Calculated properties

When a defect pair of fluorine at the oxygen position and tin at the hafnium position in baddeleyite-type hafnium(IV) oxide (charge +1, on the O site with 3 Hf at 2.04 to 2.14 Å, atom: F with 2 Hf at 2.13 to 2.16 Å, 1 Sn at 2.35 Å and 4 O at 2.50 to 2.72 Å, part of the defect) is calculated with PBEsol ΔSCF on r2SCAN geometries (remark: such values missed their lab check, which had only other elements), the F 1s core-level binding energy shift relative to substitutional F on the O site in charge state +1 is -0.23 eV.